{"compound": "AgNa3Br3I", "space_group": "Cm", "method": "r2SCAN meta-GGA", "mean distance from Ag to its 4 nearest neighbours [Å]": 2.756, "mean distance from Na to its 4 nearest neighbours [Å]": 2.887}
{"compound": "CdAg2SiSe2Te2", "space_group": "C2", "method": "HSE06 hybrid DFT", "mean distance from Ag to its 4 nearest neighbours [Å]": 2.728}